Crystal	Space group	Theory	Remark	Intrinsic thermopower at 600 K [uV/K]	Intrinsic thermopower at 900 K [uV/K]
Pt4Ti2HfSb4	I-42m	r2SCAN with spin–orbit coupling	The undoped crystal's own electrons and holes change the coefficient by 10 μV/K or more up to 10¹⁹ per cm³ at 900 K, and the second set's often at heavier doping and lower temperature too. Those values hang on the gap, and on giving electrons and holes the same relaxation time. HSE06 gives these bands a gap of 1.36 eV	24	41